DFT results

## InGe6Se8 (R-3, No. 148)
r2SCAN+rVV10 results
density: 5.19 g/cm³
energy above competing phases: 117 meV/atom
cohesive energy: 3.46 eV/atom
states at Fermi level: 0.38 per eV per atom

## Ta4Si3N8 (P63/mmc, No. 194)
r2SCAN meta-GGA results
density: 10.70 g/cm³
energy above competing phases: 455 meV/atom
cohesive energy: 6.48 eV/atom

## Ce2AsO2 (P-3m1, No. 164)
r2SCAN meta-GGA results
density: 6.79 g/cm³
energy above competing phases: -6 meV/atom
cohesive energy: 6.27 eV/atom
states at Fermi level: 1.08 per eV per atom

## Sc7GaN7 (P4/nmm, No. 129)
r2SCAN meta-GGA results
density: 4.38 g/cm³
energy above competing phases: 61 meV/atom
cohesive energy: 6.28 eV/atom
states at Fermi level: 0.08 per eV per atom

## Nd10SiO4(AsO4)9 (I-4, No. 82)
r2SCAN meta-GGA results
density: 5.40 g/cm³
energy above competing phases: 25 meV/atom

## Zn4(NH2)2ClF5 (Pm)
r2SCAN meta-GGA results
density: 3.47 g/cm³
energy above competing phases: 35 meV/atom
cohesive energy: 3.41 eV/atom

## Ba8As2Se5 (I4/mmm)
r2SCAN+rVV10 results
density: 4.67 g/cm³
energy above competing phases: 109 meV/atom
cohesive energy: 4.43 eV/atom
states at Fermi level: 0.22 per eV per atom

## CdSc4Hf(AsO4)6 (C2)
r2SCAN meta-GGA results
density: 5.70 g/cm³
energy above competing phases: 21 meV/atom
cohesive energy: 5.32 eV/atom

## La3SmNi4 (Pm, No. 6)
r2SCAN meta-GGA results
density: 7.53 g/cm³
energy above competing phases: 11 meV/atom
states at Fermi level: 0.72 per eV per atom

## Pt4Ge2As3Se3 (P21, No. 4)
r2SCAN meta-GGA results
density: 10.29 g/cm³
energy above competing phases: 34 meV/atom
cohesive energy: 4.43 eV/atom
states at Fermi level: 0.25 per eV per atom

## BaCeO3 (Pnma)
r2SCAN+U results
density: 6.30 g/cm³
energy above competing phases: -39 meV/atom
experiment: density 6.355 g/cm³ (perovskite type, X-ray cell volume)

## erbium dichloride (ErCl2) (F-43m, No. 216)
r2SCAN+D4 results
density: 5.38 g/cm³
energy above competing phases: 116 meV/atom
states at Fermi level: 0.19 per eV per atom